DFT results

With CCSD(T)//ωB97X-D3(BJ), we obtain for the gas-phase dissociative ionization e⁻ + B(vinyl)Cl2 → B(vinyl)Cl + Cl⁺ + 2 e⁻ (remark: not checked against measurements) a thermochemical threshold energy at 0 K of 18.09 eV.